crystal  symmetry  functional  remark  magnetic moment [Bohr magnetons per atom]
PbHgSiTe4  I-4  r2SCAN+rVV10  -  0.00
LiAgCl2  P4/mmm, #123  r2SCAN+rVV10  -  0.00
Li2MgZrS4  C2/m  r2SCAN  -  0.00
NaNH2 (sodium azanide)  Pmmn, #59  r2SCAN+D3  -  0.00
Cd3Se2Br2  Pmc21, #26  r2SCAN+D4  -  0.00
CsGa3Ge3Te2  Amm2, #38  r2SCAN  -  0.00
HfSbI  Pmmn, #59  r2SCAN+D4  -  0.00
L21 Ru2TiGe  -  PBE  -  0.00
LiBF4 (lithium borofluoride)  I41/a, #88  r2SCAN  -  0.00
CsTh2S3  P-3m1, #164  r2SCAN  -  0.00
WO3  P4/nmm  r2SCAN+rVV10  -  0.00
Mg4As2N  I4/mmm, #139  r2SCAN  -  0.00
CrSI  P42/mmc, #131  r2SCAN+rVV10  -  1.00
La2PtO2  I4/mmm, #139  HSE06  -  0.00
Ca4Sb3  I-43d, #220  r2SCAN  -  0.00
LiSnBi  F-43m, #216  r2SCAN  -  0.00
Ag2BeSiTe4  I-4, #82  r2SCAN  -  0.00
Ba2VN3  Cc  r2SCAN+rVV10  -  0.00
Sr2PbO4 (strontium orthoplumbate)  I4/mmm, #139  HSE06  -  0.00
BaC  C2/m  r2SCAN+rVV10  -  0.00
Cs3S4I9  P2, #3  r2SCAN+rVV10  -  0.00
RaAcTl2  Amm2, #38  r2SCAN  -  0.00
Li2PrIBr2  R3m, #160  r2SCAN+rVV10  4f moments left out  0.00
Li5Ir2PdPt2  P-6m2  r2SCAN+rVV10  -  0.00
NaSrSn2P2  P4mm  r2SCAN+rVV10  -  0.00
ThCl2  R-3m  rev-vdW-DF2  -  0.00
Ag2AuI3  C2  r2SCAN  -  0.00
CsLi2TlI4  P-4m2, #115  r2SCAN  -  0.00
CeGeO4 (cerium(IV) germanate)  I41/amd, #141  r2SCAN  -  0.00
TlSbSeS  R3m, #160  PBE  -  0.00
RbInW2O8  P-3m1, #164  HSE06  -  0.00
WRePt  P-6m2, #187  PBEsol  -  0.00